Calculations on YSCl (Pmmn, no. 59) with HSE06+D3 (remark: doubtful) yield a directional harmonic mean hole mass ⟨1/m$_{h}$*⟩⁻¹ of 0.483 m_0.